Calculated properties

Q: What does TPSS give for Ge4BiSb3Se10 in Pm (remark: doubtful: it includes the strain energy of another functional's geometry)?
A: The mixing enthalpy with respect to Cm Ge2Sb2Se5 and Cm Ge2Bi2Se5 is 1.561 meV atom⁻¹.

Task: estimate the HSE06 result for Ge2BiSbSe5 in Cm (remark: doubtful: it includes the strain energy of another functional's geometry).
Answer: mixing enthalpy with respect to Cm Ge2Sb2Se5 and Cm Ge2Bi2Se5 3.099 meV atom⁻¹